crystal & space group & system & theory & remark & result \\
\hline
Ga$_{2}$O$_{3}$ in the amorphous phase & - & Ga atom (bonded to 4 O; 3.83 Å from the defect) at an O vacancy holding one H (charge -1; as H on metal; the missing O was bonded to 3 Ga; nearest metals Ga at 1.7 Å, Ga at 1.9 Å, Ga at 2.3 Å, Ga at 3.4 Å and Ga at 3.6 Å) & HSE06 on r2SCAN geometries & such values missed their lab check; a learned potential made the glass; metals trap two of the electrons, and in HSE06 such forms are almost never as stable as charge +1 & C_Q (e²qQ/h) of ⁷¹Ga 24.4 MHz \\
clean TiN (100) facet & - & RuO4 adsorbed on a full inhibitor layer of trimethoxy(propyl)silane (bound by Si(nPr)(OMe)3 → SiC5H13O2* + CH3O*; 1.7 per nm²), lateral cell area: 1.78 nm² & optB88-vdW//r2SCAN+rVV10 & not checked against measurements & energy change on adsorption of the intact molecule (negative if bound) -3.39 eV \\
H$_{2}$ on Ru(0001) with 6.9 preadsorbed Cl atoms per nm² & - & simulation cell of 1.02 nm² in the surface plane & optB88-vdW//rev-vdW-DF2 & the same calculation in rev-vdW-DF2 missed its lab check on clean surfaces; it may split as it lands; it binds differently on the clean surface & adsorption energy relative to that on the clean surface (positive = destabilized) 0.37 eV \\
the gas-phase dissociation CS2 → CS + S & - & - & PBE0-D3(BJ)//ωB97X-D3(BJ) & not checked against measurements & bond strength (BDE, 0 K) 4.93 eV \\
isolated neutral Ge–Mo diatomic system & - & best candidate found for the electronic ground state & scalar-relativistic r2SCAN & - & HOMO eigenvalue at an interatomic distance of 0.3 Å -1.37 eV; HOMO eigenvalue at an interatomic distance of 0.35 Å -4.04 eV; HOMO eigenvalue at an interatomic distance of 0.4 Å -4.40 eV; HOMO eigenvalue at an interatomic distance of 0.45 Å -4.29 eV; HOMO eigenvalue at an interatomic distance of 0.5 Å -3.91 eV; HOMO eigenvalue at an interatomic distance of 0.6 Å -5.10 eV \\
Si(CH$_{3}$)(N(C(CH$_{3}$)(NCH$_{3}$))(CH$_{3}$))(ads) on copper (111) & - & - & rev-vdW-DF2 & - & shortest interfacial N–Cu bond, adsorbate N to surface Cu 2.07 Å; shortest interfacial Si–Cu bond, adsorbate Si to surface Cu 2.26 Å; length of the longest C-N bond within the adsorbed species 1.47 Å; internal C-C bond length of the adsorbate 1.51 Å; d(N–Si) in the adsorbate 1.84 Å; d(Si–C) in the adsorbate 1.89 Å \\
α-cristobalite SiO$_{2}$(101) with 4.9 single Si-OH groups per nm² & - & reaction O-WF5* + GeH4 → O-WHF4* + GeH3F (ligand swap with a co-reactant; following O-H* + WF6 → O-WF5* + HF; the grafted W is bonded to one O of the surface), 1.63 nm² slab cell & r2SCAN+rVV10 & not checked against measurements & E$_{a}$ from the adsorbed state 1.32 eV; transition-state energy relative to the separated reactants 1.04 eV; energy barrier of the reverse surface reaction, from adsorbed products 0.50 eV; energetic span of the reaction path, desorption included (largest rise from any state to a later one) 1.62 eV \\
gaseous InCpMe & - & name: (cyclopentadienyl)(methyl)indium & r2SCAN-D4//ωB97X-D3(BJ) & not checked against measurements & ionisation energy (vertical) 6.57 eV; adiabatic IP 5.98 eV; vertical EA 0.90 eV; adiabatic electron affinity (AEA) for forming the rearranged anion 1.68 eV; VDE (rearranged anion) 2.28 eV \\
the gas-phase dissociative ionization e⁻ + CoCp(CO)(N2) → CoCp(N2) + CO⁺ + 2 e⁻ & - & - & r2SCAN-D4//ωB97X-D3(BJ) & not checked against measurements; a ground state's spin is unsure & thermochemical onset at 0 K 15.61 eV \\
bond scission in CNH* to give NH* and C* on a β-Mo$_{2}$N(001) slab terminated by Mo and N atoms & - & - & harmonic transition-state theory on r2SCAN+rVV10//rev-vdW-DF2 & the same calculation in rev-vdW-DF2 missed its lab check on barriers; the saddle has no imaginary mode on a rigid slab & lg(k$_{rev}$/s⁻¹) at 300 °C, site-normalised, unit coverages -10.0 \\
AcBbA BcCaB → AcBbA CaAbC sliding pathway of bilayer α-In$_{2}$Se$_{3}$ with its four-coordinate sides face to face & - & biaxial strain of -4%, stacking sequence read from the bottom up, capital letters denote anions & optB86b-vdW & not checked against measurements; a layer's own planes slip at some shifts, so it may keep its form only by symmetry; sensitive to the choice of valence shells; a change to the β form may be easier than sliding & energy barrier for interlayer sliding 16.12 meV per unit cell; area-normalised energy barrier to interlayer sliding 1.233 meV/Å^2 \\
W & Im$\bar{3}$m & C interstitial (C$_{i}$), most favorable position, C 6-fold coordinated by W & r2SCAN & rough, from a coarse k-mesh & trace of the relaxation volume tensor 8.5 Å3 \\
zinc-blende BN & - & Sb replacing B (Sb$_{B}$), defect charge +1, spin moment 1 μ$_{B}$, 1×10²⁰ defects per cm³, phonon-electron scattering not included & PBEsol (partly with r2SCAN force constants) + T-matrix and Boltzmann transport & the same calculation in r2SCAN missed its lab check on dopants that give free carriers; the defect's scattering is probably a little low; leaves out scattering by the defect's spin or reorientation; from a small supercell, whose images affect the defect strongly & phonon thermal conductivity at 200 K 306 W/(m·K); phonon thermal conductivity at 400 K 250 W/(m·K); phonon thermal conductivity at 600 K 226 W/(m·K) \\
otherwise H-covered 4H-SiC(000-1) & - & reaction CH3* → CH2* + H* (decomposition of an adsorbed fragment; the group's H moves to a surface C atom that is two bonds from its site) at two neighbouring top atoms (C-CH3 and bare C), 0.98 nm² cell & ωB97M-V//r2SCAN+rVV10 & r2SCAN+rVV10 missed its lab check on barriers & activation energy 1.50 eV; reverse reaction barrier 1.71 eV \\
amorphous Si$_{3}$N$_{4}$ film surface with NH$_{2}$ and NH site densities of 4.3 and 4.3 nm⁻², respectively & - & bis(2,4-dimethylpentadienyl)ruthenium adsorbed on a full inhibitor layer of acetylacetone (enol) (bound by Hacac + NH2* → C5H7O2* + NH3; 3.4 per nm²), lateral cell area: 1.16 nm² & rev-vdW-DF2//r2SCAN+rVV10 & not checked against measurements; one patch of a glass that a learned potential made; the slab has a lower form & energy change on adsorption of the intact molecule (negative if bound) -0.61 eV \\
gas-phase dissociation Ru(CO)4(NCMe) → Ru(CO)3(NCMe) + CO & - & NCMe: acetonitrile & PBE0-D3(BJ)//ωB97X-D3(BJ) & not checked against measurements & bond strength (BDE, 0 K) 1.24 eV \\
PtSi & Pnma & interstitial B & LAK + defect scattering theory & not checked against measurements; the crystal distorts easily, so it may depend on the cell; a host atom left its site as it relaxed; another form has nearly the same energy & orientationally averaged specific residual resistivity (dilute limit) 36.9 μΩ cm per at.% \\
ZnGaInO$_{4}$ & P2/m & N interstitial (N$_{i}$), row-ordered Ga/Zn, charge state +1, S = 1, approximately Cs symmetry & r2SCAN on HSE06 geometries & this charge is never the stable one & sum of Ga atomic spin populations 0.01 electrons; sum of In atomic spin populations 0.07 electrons; sum of N atomic spin populations 1.17 electrons; sum of O atomic spin populations 0.75 electrons; sum of Zn atomic spin populations 0.00 electrons \\
gamma-TiH & P42/mmc & r2SCAN structure & HSE06 + Boltzmann transport with a constant mean free path & the same calculation in r2SCAN missed its lab check; the lattice has imaginary phonons at 295 K in one or more functionals; a component's sign depends on the scattering that is assumed; so anisotropic that a polycrystal's value can lie far from the mean & ordinary Hall effect (OHE) coefficient in a weak a-axis magnetic field at 295 K (negative for electrons) 1.30 ×10⁻¹⁰ m³/C; 295 K low-field ordinary Hall coefficient (B along c, electrons negative, holes positive) 5.77 ×10⁻¹⁰ m³/C; low-field ordinary Hall constant at 295 K, averaged over field directions (positive if hole-like) 2.79 ×10⁻¹⁰ m³/C \\
porous organosilicate glass (SiCOH) with two methyl groups to three Si (modelled as Si27C18O45H54) & - & reaction Si-CH3 + HF → Si-F + CH4 of one molecule with one Si-CH3 bond, at the bond with the lowest transition state found & rev-vdW-DF2 on r2SCAN+rVV10 geometries & barely checked against measurements; the glass is a bond-switching model; probably about 0.2 eV too low, to judge by coupled cluster on molecules & barrier height from the molecule's lowest-energy configuration adjacent to the bond 1.72 eV \\
SiO2 on Si(001) & - & Si atom (bonded to 1 Cl at 2.06 Å and 3 Si at 2.32 to 2.41 Å; bonded to the added Cl; 0.8 Å into the Si from the interface) at a Si dangling bond (backed by three Si, a model of the Pb1 centre) with added Cl (charge 0; at the interface) in a stack & r2SCAN ΔSCF on HSE06 geometries & atoms' shifts narrowly missed their lab check; one small model of the interface; the frozen core made Si's shifts 12% too large in test molecules & Si 2p BE shift (zero at the mean line inside defect-free Si) 0.91 eV \\
electron-impact production of H⁺ from gaseous SrH with neutral Sr and 2 free electrons in the final state & - & - & PBE0-D3(BJ)//ωB97X-D3(BJ) & not checked against measurements & thermochemical onset at 0 K 15.39 eV \\
the gas-phase reaction [InCl2(OEt)]2 → 2 InCl2(OEt) & - & - & CCSD(T)//PBE0-D3(BJ) & not checked against measurements & dissociation enthalpy (T = 298 K) 248.7 kJ mol⁻¹ \\
H-terminated GaN(0001) apart from the reaction site & - & reaction Ga(CH3)3(g) + NH2* → NH(Ga(CH3)2)* + CH4(g) (exchange with a surface group; the two bonds swap partners) at a surface Ga atom, 3/4 ML H, with an H-terminated Ga neighbour, 1.05 nm² supercell & transition-state theory on ωB97M-V//r2SCAN+rVV10 & not checked against measurements; other bonds change too; the surface rearranged as it relaxed & log10 of the number of barrier crossings per second per free site from the gas at 1 Torr, 700 °C -2.0; log10 of the number of barrier crossings per second per free site from the gas at 1 Torr, 900 °C -1.5; log10 of the number of barrier crossings per second per free site from the gas at 1 Torr, 1100 °C -1.2 \\